{"compound": "La2IrIn8", "space_group": "P4/mmm", "system": "+1.2% isotropic strain within the (001) plane", "method": "optB88-vdW", "density of states N(E) averaged over approximately EF ± 0.4 eV [states/eV per atom]": 0.457, "strain-induced change in total energy [meV/atom]": 2.744, "mean in-plane stress (negative in compression) [GPa]": 1.271}